Sn2AsTe in R3m, (11-20) surface, 6.1 Å film by HSE => calculated band gap 0.00 eV
Pb2SnSSe2 in P-3m1, (11-20) surface, 8.5 Å film by HSE (remark: doubtful: it includes the strain energy of another functional's geometry) => surface energy 0.19 J/m2
InN$_{4}$Sc$_{2}$Y (110) in Imma, 9.2 Å thick film by GGA-PBEsol => calculated smallest direct gap 1.147 eV
Cs2NbBr2I4 in I4/mmm, neutral Br interstitial, 36-atom cell by r²SCAN => density of states within about 0.4 eV of the Fermi level 0.692 states/eV per atom
BiIO$_{4}$ in Pca2$_{1}$, point defect $\mathrm{P_{O}}$ (site 2 of 4), site fraction 1/16 by OFR2 (remark: doubtful: it includes the strain energy of another functional's geometry) => substitution energy 4.27 eV
HgYb in Pm$\bar{3}$m, point defect $\mathrm{Yb_{Hg}}^{0}$, calculated in a cell of 32 atoms by optPBE-vdW (remark: doubtful) => density of states within about 0.4 eV of the Fermi level 0.553 states/eV per atom
Cu$_{2}$NiSi in I$\bar{4}$m2 by GGA-PBEsol => formation energy -0.24 eV/atom
Co2PtNi2, (10-11) film, about 9 Å thick (on the ordered crystal's own axes), with Fe for the outermost Co by GGA-PBEsol => mean distance to the nearest neighbour 2.408 Å, height between the outermost atoms 7.922 Å, distance from a replaced site to the nearest atom of the rest of the film 2.368 Å